DFT results

Task: estimate the r2SCAN+rVV10 result for 2H-MoTe2:Nb (P63/mmc, 12.5% Mo-site substitution, [Nb] = 1.6×10²¹ cm⁻³) (bulk layered crystal, periodic array of neutral dopants, at the undoped r2SCAN+rVV10 lattice, site symmetry -6m2) (remark: not checked against measurements).
Answer: mean nearest-neighbor distance of Nb 2.761 Å, displacement of Nb from the lattice site 0.00 Å and mean nearest-neighbor distance of the replaced atom in the undoped host 2.722 Å

Task: estimate the r2SCAN+rVV10 result for 2H-WSe2 (P63/mmc) with Nb on 2% of the W sites (3.2×10²⁰ cm⁻³) (bulk layered crystal, periodic array of neutral dopants, at the undoped r2SCAN+rVV10 lattice, site symmetry -6m2) (remark: not checked against measurements).
Answer: mean nearest-neighbor distance of Nb 2.571 Å, displacement of Nb from the lattice site 0.00 Å and mean nearest-neighbor distance of the replaced atom in the undoped host 2.533 Å

Q: What does r2SCAN give for ZnO:Nb (P6_3mc, N_Nb = 8.8×10²⁰ cm⁻³, substitutional on 2.08% of the Zn sublattice) (periodic array of neutral dopants, at the undoped r2SCAN lattice, site symmetry m) (remark: not checked against measurements; another form is close in energy, and other methods may prefer it)?
A: The mean nearest-neighbor distance of Nb is 1.964 Å, the shortest nearest-neighbor distance of Nb is 1.922 Å, the longest nearest-neighbor distance of Nb is 2.024 Å, the displacement of Nb from the lattice site is 0.26 Å, the magnetic moment per dopant is 1.06 μB and the mean nearest-neighbor distance of the replaced atom in the undoped host is 1.973 Å.